Simulation summary

Calculations on the reaction Ta((CH3)3CN)(NH3)* → Ta((CH3)3CN)* + NH3* on N-terminated ε-TaN(10-11) with optB88-vdW//rev-vdW-DF2 (remark: the same calculation in rev-vdW-DF2 missed its lab check; the barrier may be too low, as DFT didn't follow the whole path) yield a forward activation barrier from the adsorbed reactant of 0.60 eV.

Calculations on a phosphorus substitutional on oxygen (PO) in ZnO (zinc oxide) with DD-RSH-CAM (remark: this charge state isn't settled) yield a nearest-neighbour P–O distance, charge state +5 of 1.57 angstrom, an off-center distance of the P dopant, charge state +5 of 1.66 angstrom, a nearest-neighbour P–O distance, charge state +4 of 1.56 angstrom, an off-center distance of the P dopant, charge state +4 of 2.06 angstrom, a nearest-neighbour P–Zn distance, charge state 0 of 2.26 angstrom and an off-center distance of the P dopant, charge state 0 of 0.09 angstrom.

Calculations on O-site-doped ZnO (P63mc, [H]/([H]+[O]) = 2.78%, N_H = 1.2×10²¹ cm⁻³) (periodic array of neutral dopants, at the undoped r2SCAN lattice, site symmetry 3m, no spin-orbit coupling) with HSE06 on r2SCAN geometries (remark: this method missed its lab check; another form is close in energy, and other methods may prefer it) yield a Burstein–Moss shift of the undoped host at the same electron concentration in the rigid-band approximation of 1.320 eV, an optical effective mass for the same electron doping modeled by a rigid Fermi-level shift in the undoped host of 0.447 m_0 and a bare plasma energy for the same number of electrons in the rigid bands of the undoped host of 1.90 eV.

Calculations on a surface Ti atom (bonded to 6 Si, and to O of the adsorbate; level with the adsorbate-free surface's top heavy atom) beside reacted N2O (split into N2 (on Ti) and O (on Si and Ti)) on clean C54 TiSi2(001) surface (coverage 0.64 per nm²) with r2SCAN ΔSCF on r2SCAN+rVV10 geometries (remark: its lab check passed, but had no case like this; the thin slab distorts; the surface is metastable, as it has a lower form; other products may be lower) yield a binding energy offset of the titanium 2p3/2 photoemission peak from the substrate's own peak of 0.78 eV, an initial-state contribution to the Ti 2p3/2 core-level shift relative to the substrate peak of 0.98 eV and a final-state term of ΔE_B(Ti 2p3/2) relative to the substrate peak of -0.20 eV.

Calculations on the reaction Si-N + H2O → Si-OH + H-N of one molecule with one Si-N bond in silicon-rich amorphous SiN:H network in which H makes up 13% of the atoms (Si52N56H16 cell) (at one 1.73 Å bond picked as typical, with the attacked Si bonded to 1 H, 2 N and 1 Si, and the leaving N to 3 Si at angles of 108° and 127° to the bond) with transition-state theory on r2SCAN+rVV10 (remark: not checked against measurements; the glass is a bond-switching model; other bonds change too; the attacked bond doesn't fully break; no tunnelling or back reaction) yield a reaction rate per bond at 400 °C in equilibrium with a gas reservoir at 1 bar (log10 of the value in s⁻¹) of -4.9 and a reaction rate per bond at 900 °C in equilibrium with a gas reservoir at 1 bar (log10 of the value in s⁻¹) of -0.8.

Calculations on the reaction O-H* + Si(nPr)Cl3 → O-Si(nPr)Cl2* + HCl (Si(nPr)Cl3 = trichloro(propyl)silane) on amorphous Al2O3 with 7.2 OH per nm² (1.11 nm² cell, gas at 10 Pa) with transition-state theory on r2SCAN+rVV10 (remark: not checked against measurements; one patch of a glass that a learned potential made; other bonds change too; the slab has a lower form) yield an Arrhenius activation energy for desorption of the gaseous product at 250 °C of 0.42 eV, a base-10 logarithm of the Arrhenius A factor for release of the gaseous product from the surface, in s⁻¹, at 250 °C of 15.2 and a log10(k_des/s⁻¹) of the gaseous product at 250 °C of 11.2.

Calculations on the reaction Al(CH3CH(CH2)CH3)(acac)* → Al(CH3CH(CH2)CH3)* + acac* on Al/Ir-terminated IrAl(110) (acac: acetylacetonate) with optB88-vdW//rev-vdW-DF2 (remark: the same calculation in rev-vdW-DF2 missed its lab check; the saddle has no imaginary mode on a rigid slab; the surface itself rearranges) yield a forward activation barrier from the adsorbed reactant of 1.28 eV.

Calculations on the gas-phase dissociative electron attachment e⁻ + SbMe2(SMe) → SbMe2⁻ + SMe with B2GP-PLYP-D3(BJ)//ωB97X-D3(BJ) (remark: not checked against measurements) yield an E_th (thermochemical, 0 K) of 1.73 eV.

With r2SCAN+rVV10//rev-vdW-DF2, we obtain for adsorbed SiHCl2 on the Ni-terminated (100) surface of δ-Ni2Si (axis convention b < a < c) (remark: the same calculation in rev-vdW-DF2 missed its lab check) a formation energy relative to HCl(g), SiH4(g) and H2(g) of -3.76 eV.

Calculations on hydrogenation of the surface acac ligand to Hacac* by N₂H₄*, leaving NH₂NH*, on Ir(211) (Hacac: acetylacetone (enol), acac: acetylacetonate) with r2SCAN+rVV10//rev-vdW-DF2 (remark: the same calculation in rev-vdW-DF2 missed its lab check) yield a transition-state energy relative to the separately adsorbed reactants of 1.26 eV.

With DFT (r2SCAN), we obtain for an O atom (bonded to 2 Ga and 1 Zn; 3.03 Å from the defect) at an O vacancy (charge +2; the missing O was bonded to 1 Ga and 3 Zn; nearest metals Ga at 1.8 Å, Zn at 2.0 Å, Zn at 2.2 Å, Zn at 2.7 Å and In at 3.6 Å) in amorphous In-Ga-Zn oxide (In:Ga:Zn = 2:1:2) (remark: such values missed their lab check; a learned potential made the glass) a ¹⁷O C_Q of -4.76 MHz and an asymmetry η_Q of the quadrupole coupling tensor of 0.53.

With HSE06-D3(BJ)//r2SCAN+rVV10, we obtain for the reaction O-H* + HfI4 → O-HfI3* + HI at a full inhibitor layer of butylphosphonic acid (bound by BuPO3H2 + OH* → PC4H10O3* + H2O; 3.4 per nm²), less one molecule per cell, on amorphous SiO2 with 4.1 OH/nm² (1.45 nm² cell) (remark: not checked against measurements; an unconfirmed saddle; one patch of a glass that a learned potential made; the slab has a lower form) a saddle-point energy relative to the isolated reactants of -1.07 eV, an activation energy from the adsorbed state of 1.43 eV and a TS energy on the inhibited surface relative to that on the uninhibited surface, each at its best site of -0.13 eV.

Calculations on Zn and Si co-doped wurtzite GaN (16.7% and 16.7% of cation sites, respectively) ((0001) film at -2% biaxial strain, one quasi-random Ga32Zn8Si8N48 cell) with r2SCAN+rVV10 (remark: not checked against measurements) yield a static dielectric constant perpendicular to c at fixed strain of 9.37 and a static k value along c at fixed strain of 10.67.

Calculations on Fe on Si's site in diamond cubic Si in Fd-3m (charge 0, spin 2, about Cs symmetry) with hybrid DFT (HSE06) yield a net unpaired spin on all iron atoms combined of 3.62 electrons and a net unpaired spin on all silicon atoms combined of 0.38 electrons.

With r2SCAN on HSE06 geometries, we obtain for an iron substitutional on silicon (FeSi) in β-silicon nitride (charge -1, spin 5/2, about Cs symmetry, nucleus: Fe with 4 N at 1.89 to 1.90 Å, part of the defect and with the most spin) (remark: transition-metal guests' couplings missed their lab check; the orbital term is left out, and may be large) an isotropic ⁵⁷Fe hyperfine coupling constant A_iso of -11.1 MHz and an anisotropic ⁵⁷Fe hyperfine coupling constant b (A∥ = a + 2b) of 0.27 MHz.

With HSE06-D3(BJ) on r2SCAN+rVV10 geometries, we obtain for a bilayer of α-In2Se3 (fourfold side up) on α-In2Se3 (fourfold side down) in AbBcA AcBbA stacking (at -4% biaxial strain, sites lettered from the bottom, anions in capitals) (remark: not checked against measurements; a layer's own planes slip at some shifts, so it may keep its form only by symmetry; sensitive to the layer spacing, which this method didn't relax) an energy difference relative to the AbBcA BaCcB stacking configuration of 135.90 meV per unit cell.

Calculations on hydrogen interstitial (H_i) in amorphous Ga-Zn oxide with Ga:Zn = 2:1 (charge 0, with H bonded to Zn at 1.71 Å, Ga at 1.91 Å, and 2.35 Å from the nearest O) with DFT (r2SCAN) (remark: a learned potential made the glass) yield a Bader net charge on hydrogen of -0.16 e.

Calculations on Os on Zr's site in monoclinic ZrO2 in P21/c (net spin 1 μB at charge -1 and 0 μB at charge -2) with HISS yield a mass-weighted lattice relaxation ΔQ between the -1 and -2 charge states of 3.35 amu^½ Å and a maximum atomic displacement between charge states -1 and -2 of 0.19 angstrom.

With LAK on r2SCAN geometries, we obtain for a Ga atom (neighbours O at 1.83, 1.85, 1.87 and 1.93 Å; nearest metal Zn at 3.19 Å; 2.29 Å from the defect) at interstitial H (charge 0; as H on metal; nearest metals Zn at 1.8 Å, Ga at 2.3 Å, Zn at 2.4 Å, Ga at 2.5 Å and Ga at 3.3 Å) in amorphous InGaZnO4 generated with a cooling rate of 270 K/ps (remark: a learned potential made the glass; the structure isn't a minimum in HSE06; this form is never the stable one in HSE06) a s-projected atomic spin population (PAW sphere) of -0.004 electrons, a n_p↑ − n_p↓ within the atomic PAW sphere of -0.006 electrons and a d spin density integrated over the atom's PAW sphere of 0.000 electrons.

With DFT (r2SCAN), we obtain for an added Sn atom in a-Ta75Si25 (relaxed from the largest voids, mean over sites) (remark: this method missed its lab check; a learned potential made the glass; single hops understate the barrier to diffusion) a min E_m (single hop) of 1.47 eV and a solution energy at the transition state of the lowest-barrier hop (bulk Sn reference) of 3.55 eV.

Calculations on the elementary step Mo(NH)F5* → Mo(HF)NF4* on β-Mo2N(001) with Mo/N termination with optB88-vdW//rev-vdW-DF2 (remark: the same calculation in rev-vdW-DF2 missed its lab check; a lower path, on which other bonds change too, may exist) yield a forward activation barrier from the adsorbed reactant of 1.33 eV.

With DFT (r2SCAN), we obtain for interstitial H in a non-crystalline In-Ga-Zn mixed oxide (In:Ga:Zn = 3:1:2 by moles of metal) (charge +1, as a hydroxyl whose O is bonded to Ga at 1.93 Å, In at 2.14 Å, with the next O 1.46 Å from H) (remark: a learned potential made the glass; this method's wavenumbers just missed their lab check) a harmonic O–H stretch wavenumber of 2505 cm-1, an O-H bond length of 1.027 angstrom and a Bader net charge on hydrogen of 0.64 e.

With scalar-relativistic r2SCAN, we obtain for an isolated neutral He–Rh atom pair (lowest electronic state found, classical scattering by the repulsive part of the potential, by centre-of-mass energy) (remark: not checked against measurements) an elastic momentum-transfer cross section Q_m at 100 eV of 1.50 Å², an elastic momentum-transfer cross section Q_m at 300 eV of 0.790 Å², an elastic momentum-transfer cross section Q_m at 1000 eV of 0.333 Å² and an elastic momentum-transfer cross section Q_m at 3000 eV of 0.119 Å².

With r2SCAN + T-matrix and Boltzmann transport, we obtain for Ba on Ga's site in wurtzite GaN in P63mc (charge -1, no free-carrier scattering, averaged over directions) (remark: this method missed its lab check on dopants that give free carriers; the defect's scattering is probably a little low) a phononic thermal conductivity at room temperature with 1 × 10¹⁷ defects per cubic centimeter of 238 W/mK, a lattice thermal conductivity κ_L (300 K, 1e18 defects/cm³) of 225 W/mK, a phonon contribution to the thermal conductivity at room temperature with 1 × 10¹⁹ defects per cm³ of 175 W/mK and a lattice contribution to the thermal conductivity at room temperature with 1 × 10²⁰ defects per cm³ of 80.4 W/mK.

Calculations on *WO2F → *WO2 + *F on t-WSi2(112) (tetragonal phase, Si-terminated) with harmonic transition-state theory on optB88-vdW//rev-vdW-DF2 (remark: the same calculation in rev-vdW-DF2 missed its lab check on barriers; the surface itself rearranges) yield a log10 of the reverse rate constant in s⁻¹ at 300 °C, per site at unit coverages of 4.3.

With r2SCAN+rVV10, we obtain for polar orthorhombic (Pca21) HfO2 with Sr on 3.12% of the cation sites and compensating vacancies on 1.56% of the O sites ((111) film at +1% biaxial strain, one quasi-random Hf31SrO63 cell, uniform polarization reversal with the polar and spacer layers swapping roles) (remark: another path to the same state is lower) a V‡ per cation site of 35.27 Å3 and a computed band gap E_g (at the transition state) of 4.24 eV.

With harmonic transition-state theory on optB88-vdW//rev-vdW-DF2, we obtain for the bimolecular step Ta(CH3CH(CH2)CH3)(CH3)3Cl_ads + H_ads → Ta(CH3)3Cl_ads + CH3CH(CH3)CH3_ads on the Al-terminated Al3Ta(110) slab (remark: the same calculation in rev-vdW-DF2 missed its lab check on barriers; a lower minimum lies just before the saddle) a log10(k_f/s⁻¹) at 200 °C, per site at unit coverages of 6.0, a log10(k_f/s⁻¹) at 300 °C, per site at unit coverages of 7.3 and a log10(k_f/s⁻¹) at 400 °C, per site at unit coverages of 8.1.

With r2SCAN with semicore states, we obtain for an O atom (bonded to 2 In and 2 Zn at 1.95 to 2.22 Å) in amorphous In-Ga-Zn-O (In:Ga:Zn = 1:1:4) (defect-free, quenched sample 3) (remark: such values missed their lab check; a learned potential made the glass) a ¹⁷O C_Q of -2.01 MHz.

Calculations on the reaction cyclo[CCCHCHCH]* → CCHCHCHC* on Al/Sc-terminated Al3Sc(111) with harmonic transition-state theory on rev-vdW-DF2 (remark: this method missed its lab check on barriers) yield a log10 of the forward rate constant in s⁻¹ at 200 °C of 1.5, a log10 of the forward rate constant in s⁻¹ at 300 °C of 3.6, a log10 of the forward rate constant in s⁻¹ at 400 °C of 5.2 and a log10(k_rev/s⁻¹) at 300 °C of 9.7.

Calculations on CH3CH2CH2CH adsorbed on Ru/Si-terminated CsCl-type RuSi(110) with RPBE//rev-vdW-DF2 (remark: the same calculation in rev-vdW-DF2 missed its lab check) yield a formation energy ΔE_f with respect to gaseous CH4 and H2 of 4.34 eV.

With rev-vdW-DF2, we obtain for Pt(MeCp)(CH3)3 adsorbed on Si-terminated PtSi(011) (axes b < a < c) (remark: this method missed its lab check on binding energies) a ΔG_ads (harmonic approximation, 200 °C, 10 Pa) of 0.41 eV, a ΔG_ads (harmonic approximation, 300 °C, 10 Pa) of 0.70 eV and a ΔG_ads (harmonic approximation, 400 °C, 10 Pa) of 0.99 eV.

Calculations on H on O's site in a stack of amorphous HfO2 between TaN(001) electrodes (1.7 Å from the electrode's outer plane at interface 1, at a site bonded to 3 Hf + 1 Ta, 8.0×10¹³ per cm²) with DFT (r2SCAN) (remark: one site in one model; only its sign was checked against measurements) yield a ΔΦ_e, positive for increasing effective work function of -0.16 eV.